[a study of an altermagnet's splitting in HSE06 (with r2SCAN+U's k-mesh correction)] ZnMnO2 (Pna2_1) (remark: from a coarse k-mesh): average altermagnetic spin splitting (HSE06) = 0.014 eV
[a study of an altermagnet's splitting in HSE06 (with r2SCAN+U's k-mesh correction)] Ni2MoO5 (I4_1/amd): average altermagnetic spin splitting (HSE06) = 0.033 eV